Calculated properties

Crystal	Case	Functional	Remark	Result
F at the Σ11 (113)[1-10] symmetric tilt grain boundary in fcc Cu	1.18 solute atoms per nm²	RPBE	the same calculation in r2SCAN missed its lab check	min. E_seg, E(most stable segregation site) − E(most stable site in bulk Cu) -0.40 eV
Al diffusion along the coincidence interface of Cu(111) with C-terminated 3C-SiC(-1-1-1)	13:9 surface unit cells, twist angle 13.9°, in-plane strain in SiC of -1.4% and -1.4%	RPBE	the same calculation in r2SCAN missed its lab check; an idealized interface	segregation energy from the energetically most favorable site in bulk copper (negative if exothermic) -0.27 eV